First-principles data

Pt3SSe3Te2 (Cm), neutral Se antisite on the Te site (site 1 of 2), cell size N_atoms = 27; r2SCAN+D3(BJ)-ATM; DOS within ~0.4 eV of E_F 0.216 states/eV per atom
hafnium telluride Hf5Te4 (I4/m), Sr dopant on a Hf site (13-fold site), 1 out of 15; r2SCAN meta-GGA; substitutional energy 0.7 eV
delafossite CoO2Pd; r2SCAN meta-GGA; DOS within ~0.4 eV of E_F 0.189 states/eV per atom
calcium silver phosphide CaAg4P2 (P42/mnm), (001)-oriented surface, 10.2 Å thick; optB88-vdW; calculated band gap E_g 0.0 eV